Calculated properties

compound	symmetry	case	functional	remark	⁹¹Zr anisotropic hyperfine coupling constant b (A∥ = a + 2b) [MHz]
monoclinic ZrO2	-	Si_Zr–Ti_Zr, charge +1, spin 1/2, about C1 symmetry, nucleus: Zr with 7 O at 2.04 to 2.28 Å, 2.18 Å from the atom with the most spin	DD-PBE0 on HSE06 geometries	a lower, rearranged state exists; the isotropic part lacks core polarization	-0.95
sapphire (Al2O3)	-	Hf_Al–Zr_Al, charge +1, spin 1/2, about C3 symmetry, nucleus: Zr with 6 O at 2.02 to 2.18 Å, part of the defect and with the most spin	PBEsol on HSE06 geometries	hardly checked against measurements for such a metal; the orbital term is left out, and may be large; the isotropic part lacks core polarization	-13.0
AlN	-	Y_Al–Zr_Al, charge -1, spin 1, about Cs symmetry, nucleus: Zr with 5 N at 2.10 to 2.79 Å, part of the defect and with the most spin	DD-PBE0 on HSE06 geometries	hardly checked against measurements for such a metal; sensitive to the k-mesh; the orbital term is left out, and may be large; the isotropic part lacks core polarization	-7.15
ordered Hf0.5Zr0.5O2	Pc, no. 7	C_O–Sc_Hf, polar orthorhombic phase, Hf and Zr in alternate (001) planes, charge +2, spin 1/2, on the O site with 1 Hf and 2 Zr at a mean 2.11 Å, about C1 symmetry, nucleus: Zr with 7 O at 2.09 to 2.26 Å, 3.21 Å from the atom with the most spin	r²SCAN on HSE06 geometries	the isotropic part lacks core polarization; in a test radical the isotropic part was over 25% off the all-electron value	-1.97
monoclinic Ga2O3	-	Li_Ga–Zr_Ga, charge +1, spin 1, on the Ga site with 4 O at a mean 1.84 Å and the Ga site with 6 O at a mean 2.00 Å, about C1 symmetry, nucleus: Zr with 6 O at 2.03 to 2.17 Å, part of the defect, 4.85 Å from the atom with the most spin	DD-PBE0 on HSE06 geometries	the isotropic part lacks core polarization	-0.05
zircon-type ZrSiO4	-	point defect Vac_Zr, charge -1, spin 1/2, about C1 symmetry, nucleus: Zr with 8 O at 1.98 to 2.38 Å, 2.38 Å from the atom with the most spin	HSE06	this charge is never the stable one; the state is in doubt; the isotropic part lacks core polarization	0.31
baddeleyite-type HfO2	-	Si_Hf–Zr_Hf, charge +1, spin 1/2, about C1 symmetry, nucleus: Zr with 7 O at 2.01 to 2.52 Å, part of the defect, 4.1 Å from the atom with the most spin	DD-PBE0 on HSE06 geometries	the isotropic part lacks core polarization	-0.65